compound; case; theory; remark; result
RuAl(110)/Pca2_1-Hf0.5Zr0.5O2(001)/RuAl(110) heterostructure under short-circuit boundary conditions; 8 cation monolayers, ordered alloy, CsCl-type RuAl adapted to the film's in-plane lattice, sharp single-domain model, polarization taken relative to cubic fluorite, top interface with 1/2 additional N per outermost cation, polarization pointing from the top interface toward the bottom; HSE06 band edges on the r2SCAN+rVV10 line-up; this method missed its lab check; "E_C − E_F at the interface that the polarisation points away from 2.18 eV; electron Schottky barrier height with polarization pointing toward the interface 2.11 eV; Φ_p (P pointing away from the interface) 3.60 eV; Schottky barrier for holes Φ_Bp (P toward the contact) 3.67 eV"
(001)-oriented tetragonal P4mm BaTiO3 sandwiched between SrO-terminated SrRuO3(001) (bottom) and Au(001) (top), with the electrodes shorted; N = 17 cation planes, TiO2 termination, cubic-perovskite SrRuO3 and fcc Au strained into registry with the film, abrupt monodomain model, down-polarized; LDA on r2SCAN+rVV10 geometries; "the same calculation in HSE06 missed its lab check; sensitive to the k-mesh; a band edge is near the Fermi level in r2SCAN+rVV10, so carriers may spill into the film"; "E_C − E_F at the interface that the polarisation points away from 0.04 eV; electron Schottky barrier height with polarization pointing toward the interface -0.02 eV; Φ_p (P pointing away from the interface) 1.74 eV; Schottky barrier for holes Φ_Bp (P toward the contact) 1.80 eV"
a shorted capacitor of polar (Pca21) Hf0.5Zr0.5O2 (001) between Mo(110) electrodes; 8 cation planes thick, ordered alloy, bcc Mo strained to fit the film, abrupt single-domain model, polarization counted from cubic fluorite, with Zn in place of all the outermost cations and 1 O removed for each outermost cation at its top interface, polarized away from the top interface; r2SCAN+rVV10; the same calculation in HSE06 missed its lab check; "E_C − E_F at the interface that the polarisation points away from 2.40 eV; electron Schottky barrier height with polarization pointing toward the interface 1.38 eV; Φ_p (P pointing away from the interface) 2.23 eV; Schottky barrier for holes Φ_Bp (P toward the contact) 3.25 eV"
MFM capacitor at V = 0 (film: Pca21 HfO2 (001), both electrodes: HfN (111) with N termination); 8 cation layers, rock-salt HfN strained to match the film, abrupt interfaces, single domain, polarization referenced to cubic fluorite; HSE06 band edges on the r2SCAN+rVV10 line-up; "this method missed its lab check; the electrode is strained by up to 5.8%; an electrode reconstructed"; "E_C − E_F at the interface that the polarisation points away from 2.74 eV; electron Schottky barrier height with polarization pointing toward the interface 3.02 eV; Φ_p (P pointing away from the interface) 3.47 eV; Schottky barrier for holes Φ_Bp (P toward the contact) 3.19 eV"
Zr/o-ZrO2/Zr stack in short circuit ((001)-oriented Pca2_1 film, (0001)-oriented metal); t = 8 cation layers, hcp Zr strained to film, monodomain, abrupt interfaces, P = 0 for cubic fluorite; r2SCAN+rVV10; "the same calculation in HSE06 missed its lab check; the electrode is strained by up to 6.2%; an electrode reconstructed"; "E_C − E_F at the interface that the polarisation points away from 0.71 eV; electron Schottky barrier height with polarization pointing toward the interface 0.55 eV"
MFM capacitor at V = 0 (film: Pca21 Hf0.5Zr0.5O2 (001), both electrodes: TaN (111) with Ta termination); 8 cation planes thick, ordered alloy, rock-salt TaN strained to fit the film, abrupt single-domain model, polarization counted from cubic fluorite, with 1/2 O removed and 1/2 N added for each outermost cation at its top interface, polarized away from the top interface; r2SCAN+rVV10; "the same calculation in HSE06 missed its lab check; an electrode reconstructed"; "E_C − E_F at the interface that the polarisation points away from 1.36 eV; electron Schottky barrier height with polarization pointing toward the interface 1.85 eV; Φ_p (P pointing away from the interface) 3.26 eV; Schottky barrier for holes Φ_Bp (P toward the contact) 2.77 eV"
Ru/o-Hf0.5Zr0.5O2/Ru stack in short circuit ((111)-oriented Pca2_1 film, (0001)-oriented metal); film of 6 cation layers, cation-ordered alloy, lattice-matched hcp Ru, sharp interfaces and one domain, cubic fluorite as the P = 0 reference, first metal plane of the top electrode made of Nb, P up, toward the top interface; PBEsol with a finer k-mesh on r2SCAN+rVV10 geometries; "the same calculation in HSE06 missed its lab check; the film became distorted at an interface"; "E_C − E_F at the interface that the polarisation points away from 1.50 eV; electron Schottky barrier height with polarization pointing toward the interface 1.01 eV; Φ_p (P pointing away from the interface) 2.52 eV; Schottky barrier for holes Φ_Bp (P toward the contact) 3.01 eV"
(001)-oriented tetragonal P4mm PbTiO3 sandwiched between SrO-terminated SrRuO3(001) (bottom) and Pd(001) (top), with the electrodes shorted; N = 17 cation planes, TiO2 termination, cubic-perovskite SrRuO3 and fcc Pd strained into registry with the film, abrupt monodomain model, down-polarized; spin-polarized r2SCAN+rVV10 on geometries relaxed without spin; "the same calculation in HSE06 missed its lab check; carriers spilled into the film in r2SCAN+rVV10, so barriers and fields reflect a pinned band edge, not the interface"; "E_C − E_F at the interface that the polarisation points away from 1.03 eV; electron Schottky barrier height with polarization pointing toward the interface -0.38 eV; Φ_p (P pointing away from the interface) 0.95 eV; Schottky barrier for holes Φ_Bp (P toward the contact) 2.36 eV"
Ru/o-HfO2/Ru stack in short circuit ((111)-oriented Pca2_1 film, (0001)-oriented metal); 6 cation planes thick, hcp Ru strained to fit the film, abrupt single-domain model, polarization counted from cubic fluorite, with 1 O added for each outermost cation at its top interface, polarized toward the top interface; PBEsol on r2SCAN+rVV10 geometries; the same calculation in HSE06 missed its lab check; "E_C − E_F at the interface that the polarisation points away from 1.88 eV; electron Schottky barrier height with polarization pointing toward the interface 2.65 eV; Φ_p (P pointing away from the interface) 2.50 eV; Schottky barrier for holes Φ_Bp (P toward the contact) 1.74 eV"
MFM capacitor at V = 0 (film: Pca21 Hf0.5Zr0.5O2 (001), both electrodes: RuO2 (100) with O termination); 10 cation planes thick, ordered alloy, rutile RuO2 strained to fit the film, abrupt single-domain model, polarization counted from cubic fluorite; spin-polarized r2SCAN+rVV10 on geometries relaxed without spin; "the same calculation in HSE06 missed its lab check; sensitive to spin"; "E_C − E_F at the interface that the polarisation points away from 3.59 eV; electron Schottky barrier height with polarization pointing toward the interface 1.85 eV; Φ_p (P pointing away from the interface) 0.99 eV; Schottky barrier for holes Φ_Bp (P toward the contact) 2.74 eV"
a shorted capacitor of polar (Pca21) Hf0.5Zr0.5O2 (001) between Ti-ended TiN(111) electrodes; 8 cation planes thick, ordered alloy, rock-salt TiN strained to fit the film, single domain, polarization counted from cubic fluorite, with Ge in place of all the outermost cations at its top interface, polarized toward the top interface; HSE06 band edges on the r2SCAN+rVV10 line-up; "this method missed its lab check; an interface reacted"; "E_C − E_F at the interface that the polarisation points away from 1.46 eV; electron Schottky barrier height with polarization pointing toward the interface 2.15 eV; Φ_p (P pointing away from the interface) 4.35 eV; Schottky barrier for holes Φ_Bp (P toward the contact) 3.66 eV"
a shorted capacitor of tetragonal (P4mm) PbTiO3 (001) between SrO-ended SrRuO3(001) electrodes; 17 cation planes thick, ending in TiO2, cubic perovskite SrRuO3 strained to fit the film, abrupt single-domain model, with Nb in place of all the outermost cations at its top interface, polarized away from the top interface; spin-polarized r2SCAN+rVV10 on geometries relaxed without spin; "the same calculation in HSE06 missed its lab check; sensitive to the k-mesh; carriers spilled into the film in r2SCAN+rVV10, so barriers and fields reflect a pinned band edge, not the interface; electrons in the film probably pin an interface's barrier"; "E_C − E_F at the interface that the polarisation points away from 0.22 eV; electron Schottky barrier height with polarization pointing toward the interface -0.27 eV; Φ_p (P pointing away from the interface) 1.78 eV; Schottky barrier for holes Φ_Bp (P toward the contact) 2.27 eV"